Simulation summary

Compound	Space group	Case	Functional	Remark	Result
cubic W	Im-3m	Fe_W at the 1/2⟨111⟩ edge dislocation, b = 1/2⟨111⟩, line direction ⟨112⟩, slip plane (110), defect spacing of 7.7 Å along the line	DFT (PBEsol)	-	distance of its best site from the core's centre 0.8 Å
cubic Ir	Fm-3m	interstitial B at the dislocation whose line lies at 60° to its 1/2⟨110⟩ Burgers vector, b = 1/2⟨110⟩, line direction ⟨110⟩, slip plane (111), defect spacing of 8.1 Å along the line	DFT (PBEsol)	-	distance of its best site from the core's centre 5.4 Å
ZnO	P63mc	O vacancy at the threading screw (c-type) dislocation, Burgers vector [0001], line along [0001], lowest core structure found, one defect per 10.4 Å of line	DFT (r2SCAN)	-	distance of its best site from the core's centre (charge +2) 1.0 Å; excess Voronoi volume of its best site in the clean core (charge +2) -3.3 %
GaN	P63mc	Ga vacancy at the threading edge (a-type) dislocation, Burgers vector 1/3⟨11-20⟩, line along [0001], glide plane (1-100), core structure: 8 ring, one defect per 10.4 Å of line	DFT (r2SCAN)	a neighbour fills the vacancy at the core or in the bulk	distance of its best site from the core's centre (charge 0) 0.4 Å
hexagonal SiC	P63mc	Si_i at the C-terminated core of the 90° Shockley partial of a basal-plane dislocation, 4H polytype, Burgers vector 1/3⟨1-100⟩, line along ⟨11-20⟩, glide plane (0001), core structure: glide set, with the single-period reconstruction, one defect per 12.3 Å of line	DFT (r2SCAN)	-	distance of its best site from the core's centre (charge 0) 0.3 Å; excess Voronoi volume of its best site in the clean core (charge 0) -3.7 %